Calculated properties

compound & space group & case & theory & remark & result \\
\hline
Si(100)-(2×1), with one F on each dimer atom & - & surface Si atom (bonded to F and 2 Si, and to O of the adsorbate; 1.4 Å below the adsorbate-free surface's top heavy atom; one of 2 alike) beside reacted N2O (split into N2 (with no bond to the surface) and O (on Si)), coverage 0.85 per nm² & r2SCAN on r2SCAN+rVV10 geometries & other products may be lower & initial-state Bader charge of Si (no core hole) 1.70 e; Bader charge on core-ionised Si, counting the hole's positive charge 0.94 e \\
the reaction MoCp(CO)(NO)* → MoCp(CO)* + NO* on Mo(110) & - & - & rev-vdW-DF2 & this method missed its lab check; an earlier saddle may be higher & ETS − EIS, with the adsorbed reactant as initial state 0.90 eV \\
pair of neutral In and I atoms in vacuum & - & ΔE = E_pair − ΣE_atom, lowest electronic state identified & scalar-relativistic r2SCAN & not checked against measurements & E_int at R = 0.35 Å 9487.1 eV; E_int at R = 0.4 Å 6625.6 eV; E_int at R = 0.45 Å 4810.7 eV; E_int at R = 0.5 Å 3568.6 eV; E_int at R = 0.6 Å 2021.1 eV; E_int at R = 0.7 Å 1183.7 eV \\
Cu(111) (clean surface) & - & reaction Hf(NMe2)4 → Hf(NMe2)3* + NMe2* (Hf(NMe2)4 = tetrakis(dimethylamido)hafnium) at a full inhibitor layer of iodoethane (bound by EtI → C2H5* + I*; 2.7 per nm²), A = 1.48 nm², P = 10 Pa & transition-state theory on optB88-vdW//r2SCAN+rVV10 & not checked against measurements; an unconfirmed saddle; the inhibitors move aside, over an unknown barrier; with estimated vibrations & log10 of the rate constant from the adsorbed state in s⁻¹ at 250 °C -6.5 \\
polar orthorhombic (Pca21) ZrO2 with Sc on 6.25% of the cation sites and compensating vacancies on 1.56% of the O sites & - & stress-free, one quasi-random Zr30Sc2O63 cell & HSE & - & orientationally averaged static dielectric constant, clamped cell 24.6; εaa(0) at fixed strain, a being the long axis 20.7; εb at fixed strain (static) 25.9; κ along the polar axis c (static, fixed strain) 27.1 \\
an isolated pair of neutral Se and Au atoms & - & lowest electronic state found, relative to the separate atoms & scalar-relativistic r2SCAN & not checked against measurements & E_int at R = 0.35 Å 9201.9 eV; E_int at R = 0.4 Å 6334.4 eV; E_int at R = 0.45 Å 4471.5 eV; E_int at R = 0.5 Å 3186.5 eV; E_int at R = 0.6 Å 1678.4 eV; E_int at R = 0.7 Å 955.0 eV \\
dissociative electron attachment to gas-phase SiF₂ClBr yielding F⁻ and SiFClBr & - & - & r2SCAN-D4//ωB97X-D3(BJ) & not checked against measurements & thermochemical threshold Eth(0 K) 3.23 eV \\
hydroxylated m-ZrO₂(1̄11) slab with 4.5 bridge-bonded OH per nm² of surface & - & C atom (in C4H9S; bonded to 2 H, C and S) of reacted BuSH (split into C4H9S (on Zr) and H (on O)), adsorption density 0.75 nm⁻² & PBEsol ΔSCF on r2SCAN+rVV10 geometries & its lab check passed, but had no case like this; other products may be lower & C 1s core ionization energy (relative to the vacuum level of the surface with no adsorbate, calibrated using one experimental peak) 289.39 eV \\
Si–O bond cleavage in Si(OH)₃-OGa(OH)₂(H₂O) (gallium silicate cluster model) by HF with H₃O⁺ in aqueous solution & - & 3 extra explicit H2O, [preassociated etchant] = 1 M, associative mechanism & B3LYP-D4/C-PCM & this method missed its lab check; the metal has fewer neighbors than in many solids, so may react far more easily than its film; the metal may hold too few waters; forms with a further bridge, which can be much lower, were left out & Gibbs energy change at 25 °C on going from the structure at the foot of the ωB97M-V barrier to the one at its top 62.5 kJ mol⁻¹ \\
water-induced Ga–As bond scission in aqueous Ga(OH)₂(H₂O)-AsH₂ (a molecular model of GaAs) & - & no further explicit waters, etchant at 1 mol/L, hydrolysis & r2SCAN-D4/SMD//B3LYP-D4 & this method missed its lab check; no saddle was found, so a constrained structure stands in for it; includes the metal's uptake of water; the metal may hold too few waters & Gibbs free energy of TS2 (Ga–As bond cleavage) relative to the separated reactants at 25 °C 76.4 kJ mol⁻¹ \\
interstitial H near the interfaces of the Hf₀.₅Zr₀.₅O₂/SiO₂ stack on Si(001) & - & 4.8 Å into the amorphous Hf0.5Zr0.5O2 from interface 2, the first interface of SiO2 with Hf0.5Zr0.5O2, bonded to 1 O at charge +1, bonded to 1 Hf + 2 Zr at charge -1 & HSE & one site in one model; the H stays a proton, with its electrons on the stack's own atoms; this method missed its lab check & effective U for charge state 0 -1.99 eV \\
gas-phase ion-pair formation e⁻ + CF3CH=CF2 → CF2=CH⁻ + CF3⁺ + e⁻ & - & parent molecule: 1,1,3,3,3-pentafluoropropene & PBE0-D3(BJ)//ωB97X-D3(BJ) & not checked against measurements & thermochemical threshold Eth(0 K) 11.95 eV \\
bare W(110) & - & Mo(CO)6 adsorbed on a full inhibitor layer of trimethoxy(propyl)silane (bound by Si(nPr)(OMe)3 → SiC5H13O2* + CH2O* + ½ H2; 2.0 per nm²), 1.48 nm² cell & optB88-vdW//r2SCAN+rVV10 & not checked against measurements & adsorption energy for molecular (undissociated) adsorption, negative if favorable -0.81 eV \\
the gas-phase reaction Al(CH3)2Cp → Al(CH3) + cyclo[CH(CH3)CHCHCHCH] & - & - & transition-state theory on CCSD(T)//PBE0-D3(BJ) with Lindemann falloff & the same calculation in ωB97M-V missed its lab check on main-group rates & log10 k(T, p) in s⁻¹ for T = 300 °C, p = 100 Pa, bath gas N₂ -16.2 \\
shorted MIM structure with TiN(001) plates and a (001)-oriented P4mm PbTiO₃ insulator & - & 17 cation planes thick, ending in TiO2, rock-salt TiN strained to fit the film, abrupt single-domain model, planes counted from the interface that the polarization points away from & r2SCAN+rVV10 & not checked against measurements; the electrode is strained by up to 8.1% & N(EF) in cation plane 1 0.095 per eV per cation; N(EF) in cation plane 2 0.0024 per eV per cation; N(EF) in cation plane 3 0.16 per eV per cation; N(EF) in cation plane 4 0.0020 per eV per cation; N(EF) in cation plane 5 0.19 per eV per cation; N(EF) in cation plane 6 0.0025 per eV per cation \\
a-SiO₂ (4.1 Si-CH₃/nm²) & - & etch step (*O)2Si(CH3)2 + HF(g) + H2O(g) → (*O)2SiF(CH3) + CH4(g) + H2O(g) (HF replacing CH3, with H2O as the proton's relay), at the Si atom initially bonded to two O (1.64, 1.65 Å) and two C (1.84, 1.85 Å), 1.85 Å bond cleaved, 1.45 nm² surface cell & HSE06-D3(BJ)//r2SCAN+rVV10 with a ωB97M-V cluster correction & not checked against measurements; a better way to the gas may need less; may include the release of crowding strain; one patch of a glass that a learned potential made; one site of one small amorphous model & ΔE_des for removal of both gas-phase products 0.48 eV \\
the reaction 1/2 [RuF5]2(g) + 5/2 HCOOH(g) → Ru(s) + 5/2 CO2(g) + 5 HF(g) & - & - & RPBE//rev-vdW-DF2 & this method missed its lab check, putting depositions too far uphill & electronic contribution to the reaction energy -3.83 eV; Gibbs free energy change at 200 °C for gaseous reactants and products each at 1 bar -6.85 eV; Gibbs free energy change at 300 °C for gaseous reactants and products each at 1 bar -7.43 eV; Gibbs free energy change at 400 °C for gaseous reactants and products each at 1 bar -8.02 eV \\
molybdenum disilicide & I4/mmm, tetragonal & C11b structure, equibiaxial tension in the (100) plane, out-of-plane stress relaxed & r²SCAN & past the first instability in r2SCAN & ρv² of the softest acoustic branch as q → 0 (ε_biaxial = 10%) 52.9 GPa \\
H₂O on the chlorinated rutile TiO₂(110) surface carrying 2.6 terminal and 2.6 bridging Cl atoms per nm² & - & associative (non-dissociative) adsorption at 0.87 nm⁻² & RPA@PBEsol//r2SCAN+rVV10 & not checked against measurements; depends on the slab's thickness & electronic adsorption energy ΔE_ads, exothermic negative -1.10 eV \\
second reaction intermediate of Si-Sn bond breaking in the wet etching of SiGeSn by aqueous HF₂⁻ (cluster model Si(OH)₃-SnH₃) & - & 3 further explicit waters, etchant at 1 mol/L, associative path; at this point: with the bond broken and a new group on the center & ωB97M-V/SMD//B3LYP-D4 & - & intrinsic atomic orbital (IAO) charge on the Si center 2.00 e; leaving Sn atom charge (IAO) -0.15 e; bond order (Wiberg) of the new Si–F linkage 0.61 \\
rearranged form of fluorinated wurtzite ZnO(10-10), with F, after replacing 1.5 O per nm² by 2 F each & - & reaction O(surface) + 2 HF(g) → 2 F(surface) + H2O(g), 1.34 nm² cell & HSE06//r2SCAN+rVV10 & not checked against measurements; a rebuilt layer, which a real surface needn't reach & integral reaction energy at this coverage, averaged from zero coverage -1.38 eV; average reaction energy from 0.7 per nm² to this coverage -1.46 eV \\
an isolated pair of neutral Mg and Al atoms & - & lowest electronic state found, relative to the separate atoms & scalar-relativistic LDA & not checked against measurements & E_int at R = 0.35 Å 1033.9 eV; E_int at R = 0.4 Å 747.5 eV; E_int at R = 0.45 Å 563.6 eV; E_int at R = 0.5 Å 442.4 eV; E_int at R = 0.6 Å 278.4 eV; E_int at R = 0.7 Å 163.5 eV \\
rutile GeO2 & P42/mnm & N migration by the interstitial mechanism, path: the lowest for long-range travel, charge +1 & HSE & not checked against measurements & lowest principal value of the migration dipole tensor, P_saddle − ⟨P_ground⟩ with the ground state averaged over its orientations (positive when it dilates the lattice) -16.8 eV; middle principal value of the elastic dipole difference between the transition state and the orientational average of the ground state, positive for expansion -5.6 eV; max. principal value of the migration dipole tensor, transition state minus orientational average of the ground state (> 0 for expansion) 17.7 eV \\
gas-phase dissociative ionization e⁻ + Zn(CH2Ph)Cl → Zn(CH2Ph) + Cl⁺ + 2 e⁻ & - & - & r2SCAN-D4//ωB97X-D3(BJ) & not checked against measurements & thermochemical threshold Eth(0 K) 17.52 eV \\
thermal-mode ALD of CoSi, step 1 CoCl₂, step 2 Si₂Cl₆, step 3 H₂, on the CoSi(100) growth surface with both Co and Si in the terminating layer & - & doses: 10 Pa for 2 s then 100 Pa for 10 s then 100 Pa for 10 s, with 5 s purges & a mean-field microkinetic model on optB88-vdW//rev-vdW-DF2 (worse than guessing on published processes) & this model missed its lab check; growth from the precursor alone may be false; some by-products' volatility is assumed; self-limited growth, off the film's composition & net Co deposition per ALD cycle at 200 °C 4.1 atoms/nm²; net Si deposition per ALD cycle at 200 °C 2.4 atoms/nm² \\
solid Al(C14H26N3)(Et)2 (C14H26N3 has SMILES CC(C)(C)NCc1ccc(CNC(C)(C)C)[n-]1) & - & molecular crystal, space group P21/c, 4 formula units per primitive cell & rev-vdW-DF2 & - & average Al–N bond length 2.016 Å; average Al–C bond length 1.988 Å; minimum intermolecular C–H distance 2.47 Å; intermolecular d_min(H···H) 2.14 Å; intermolecular d_min(C···C) 3.59 Å; minimum intermolecular Al–C distance 4.24 Å \\
bare WC(0001), ending in W & - & HfCl4 adsorbed, 0.88 nm² cell & r2SCAN+rVV10 & not checked against measurements; a lower, reacted state exists; the adsorbed molecule has a nearly broken bond & adsorption energy for molecular (undissociated) adsorption, negative if favorable -2.61 eV \\
amorphous MoO₃ surface bearing 4.1 OH groups per square nanometer, a model of the native oxide on Mo metal & - & reaction O-[C6H11]* + MoO2Cl2 → O-MoOCl2(O[C6H11])* at a full inhibitor layer of 3-hexyne (bound by hexyne + H* → C6H11*; 2.7 per nm²), 1.46 nm² supercell & r2SCAN+rVV10 & not checked against measurements; one patch of a glass that a learned potential made & saddle-point energy relative to the isolated reactants 0.36 eV; transition-state energy relative to the adsorbed state 1.10 eV; energy of the adsorbed products relative to the separated reactants -0.91 eV \\
gaseous SbCl3(CO) & - & - & PBE0-D3(BJ) & - & μ 2.89 D; E_HOMO -8.49 eV; computed E_gap (HOMO-LUMO) 6.52 eV; zero-point vibrational correction 24.6 kJ mol⁻¹; standard molar entropy at 298 K 428 J/(mol K); harmonic vibrational frequency of the most intense IR band 356 cm^-1 \\
HfZrO4 & P-1 & Mg on Zr's site, an ordered alloy & r2SCAN with HSE06 band edges & a further charge may be stable & maximum stable charge state 0.00 e; lowest charge state that is stable -2 e \\
CsCl-type NiAl bicrystal with Si-for-Ni substitution at its Σ5 (310)[001] symmetric tilt boundary & - & solute concentration per unit boundary area: 3.86 nm⁻² & LAK + Landauer transport & the same calculation in r2SCAN missed its lab check on pure metals' clean boundaries; the solute changed the boundary's structure; may not be converged & solute contribution to the specific grain boundary resistance 0.662 fΩ m²; area-specific resistance 1.26 fΩ m²; 1 − T̄ (T̄ = mean electron transmission probability) 55.6 %; area-normalised Landauer conductance, G/A 0.4425 ×10¹⁵ S/m² \\
Si-Ge bond breaking by F⁻(aq) in SiGe modeled as a SiHF₂-GeH₃ cluster & - & 1 M etchant, 3 more waters treated explicitly, associative channel & B3LYP-D4/C-PCM & this method missed its lab check; ωB97M-V's barriers for Ge and SiGe are far above those from measured etch rates & Gibbs energy change at 25 °C on going from the structure at the foot of the ωB97M-V barrier to the one at its top 60.8 kJ mol⁻¹ \\